When Zr2FeIn (space group P4/mmm) is calculated with optB86b-vdW, the atomic volume is 18.9 Å³/atom. We ran HISS on tetragonal scheelite BVO (space group I4_1/a) (+3% biaxial strain in the (110) plane, other dimensions held) and found that its calculated direct band gap is 4.014 eV.